1. α-MnTe (space group P6_3/mmc), biaxial ε∥ = -2%, (0001) plane: LDA (remark: doubtful) near-Fermi-level density of states (DOS, window half-width ≈ 0.2 eV) 0.214 states/eV per atom
2. chair graphane (CH), applied [11-20]–[1-100] shear of +1.5%: PBE+D3(BJ) static dielectric constant κ 3.5
3. CrP (chromium phosphide) (space group F-43m): r²SCAN near-Fermi-level density of states (DOS, window half-width ≈ 0.2 eV) 0.345 states/eV per atom, mean carrier speed at the Fermi energy 6.271 10⁵ m/s, electron spin polarization in an energy window around EF 92.36 %, maximum atom-resolved spin moment 2.857 Bohr magnetons
4. layered LiNiO2 (space group R-3m), -1.6% biaxial strain in the (0001) plane: PBEsol volume per atom 8.1 Å3/atom